With DD-PBE0 on r2SCAN+rVV10 geometries, we obtain for a (001) superlattice composed of the perovskites SrTiO3 and BaTiO3 (1 and 3 cation planes in turn, stress-free, space group Cm) (remark: not checked against measurements) a theoretical E_gap of 3.68 eV.

With r2SCAN+rVV10, we obtain for the band of the rock of CH3 bonded to Si (mixed with the antisymmetric Si-C stretch of CH3 bonded to Si; skeletal bend at Si bonded to two C and two N; the 2nd highest in wavenumber of 4 such; one mode per cell) at the reacting site after the step N-H* + SiMe3(NMe2) → N-SiMe2(NMe2)* + CH4 on β-Si3N4(0001) with 6.0 NH2 and 6.0 NH per nm² (1.5 nm² cell) (remark: not checked against measurements; the product may have lower forms) an infrared intensity per cell for polarization perpendicular to the surface of 8.2 km/mol.

With DLPNO-CCSD(T)/CBS//B3LYP-D4 plus ωB97M-V/SMD solvation, we obtain for the aqueous cleavage of the Si-O bond of Si(OH)2F-OH by HF with H3O⁺ (3 further explicit waters, etchant at 1 mol/L, its parts already together, associative path) (remark: this method missed its lab check) a Gibbs free energy barrier at 25 °C (largest rise from the reactants or any preceding minimum) of 52.1 kJ mol⁻¹ and a log10 of the Eyring rate constant per bond (s⁻¹) at 25 °C and 1 M preassociated etchant of 3.7.

Calculations on a P atom (bonded to 3 H, and to Ru of the surface) of intact adsorbed PH3 on Ru(0001) with one hcp-bound O atom per four top-layer Ru atoms (2×2 periodicity) (surface coverage 0.99 nm⁻²) with RPBE ΔSCF on r2SCAN+rVV10 geometries (remark: not checked against measurements; at best metastable, as a reacted form is lower) yield a P 2p3/2 binding energy shift relative to P bonded to 3 H in gas-phase PH3, with the work function of the adsorbate-free surface added of -1.50 eV.

Calculations on the reaction SiN(CH3)2* + H* → HN(CH3)2* + Si* on Co/Si-terminated CoSi(100) with harmonic transition-state theory on rev-vdW-DF2 (remark: this method missed its lab check on barriers; the saddle is only one stage's, and another may be higher; DFT didn't follow the whole path) yield a log10 of the forward rate constant in s⁻¹ at 200 °C, per site at unit coverages of 6.2, a log10 of the forward rate constant in s⁻¹ at 300 °C, per site at unit coverages of 7.5, a log10 of the forward rate constant in s⁻¹ at 400 °C, per site at unit coverages of 8.5 and a log10 of the reverse rate constant in s⁻¹ at 300 °C, per site at unit coverages of 5.3.

With r2SCAN + spin-orbit coupling + Boltzmann transport with a constant mean free path, we obtain for YMgTl (P-62m, no. 189) (r²SCAN geometry) (remark: not checked against measurements) a Δρ_⊥/ρ_0 (orbital, averaged over three axes, Bλ = 100 T·nm) of 2.8 %, a Δρ_⊥/ρ_0 (orbital, averaged over three axes, Bλ = 1000 T·nm) of 120 %, a longitudinal orbital MR ratio [ρ(B) − ρ(0)]/ρ(0) at Bℓ = 100 T nm, three-axis mean of 0.89 % and a longitudinal orbital MR ratio [ρ(B) − ρ(0)]/ρ(0) at Bℓ = 1000 T nm, three-axis mean of 16 %.

Calculations on gaseous BH2(OH2) (name: aquadihydridoboron) with ωB97M-V without VV10//ωB97X-D3(BJ) yield a magnitude of the dipole moment of 4.40 D.

With rev-vdW-DF2//r2SCAN+rVV10, we obtain for ZnEt2 adsorbed on hydroxylated bixbyite In2O3(111), with 3.4 bridging OH per nm² (coverage 0.56 × 10¹⁴ cm⁻², molecular state) (remark: not checked against measurements; at best metastable, as a reacted form is lower in r2SCAN+rVV10; a bond of the surface opens) an adsorption energy, negative when adsorption is favourable of -0.64 eV.

Calculations on a freestanding (100)-oriented Hf0.5Zr0.5O2 thin film 6 cation layers thick, cut from the ferroelectric orthorhombic Pca2_1 phase (spontaneous polarization along c, Hf/Zr/Hf/Zr plane sequence, top and bottom surfaces each with 4 H2O added per 26 Å²) with LDA on r2SCAN+rVV10 geometries (remark: not checked against measurements) yield an E_rel w.r.t. monoclinic P21/c bulk and H2O(g) at 0 K of -424.6 meV per cation and a bulk energy of the parent phase with respect to monoclinic P21/c bulk of 43.3 meV per cation.

With r2SCAN with half a core hole, we obtain for an O atom (neighbours Zn at 2.02 Å (which has 3 O), Zn at 2.03 Å (4 O), In at 2.16 Å (6 O), In at 2.17 Å (6 O); 2.52 Å from the defect) at an O vacancy (charge 0; the missing O was bonded to 1 Ga and 2 Zn; nearest metals Ga at 1.5 Å, Zn at 1.5 Å, Zn at 2.2 Å, Ga at 3.2 Å and Ga at 3.6 Å) in amorphous InGaZnO4 (1 eV broadening, energy scale calibrated to ZnO's measured peak) (remark: not checked against measurements; a learned potential made the glass) an absolute height of the 1st of 4 peaks in the oxygen K-edge absorption spectrum of 1.09 Mb, an O K-edge XAS peak cross-section (peak 2 of 4) of 0.91 Mb, an O K-edge XANES intensity at the top of peak 3 of 4 (as a cross section) of 0.91 Mb and a cross section at the 4th of 4 maxima in the O K-edge XANES of 0.54 Mb.

Calculations on the reaction Al(C2H5)(dmap)* → Al(C2H5)* + dmap* on Al-terminated θ-CuAl2(001) (dmap: 1-dimethylamino-2-propoxide) with optB88-vdW//rev-vdW-DF2 (remark: the same calculation in rev-vdW-DF2 missed its lab check; DFT didn't follow the whole path) yield an activation energy (E_a) relative to the adsorbed reactant state of 1.00 eV.

With r2SCAN+rVV10, we obtain for CH3F on the bare (101) surface of anatase TiO2 (coverage 0.86 × 10¹⁴ cm⁻², molecular state) an E_def(surface) of 0.07 eV, a distortion energy of the adsorbate, E_dist,ads of 0.02 eV, an adsorbate-surface interaction energy E_int at the adsorbed geometry of -0.77 eV, a non-local dispersion part of the adsorption energy of -0.16 eV, a ΔZPE of adsorption of 0.05 eV and a highest harmonic vibrational frequency of the adsorbate of 3167 cm⁻¹.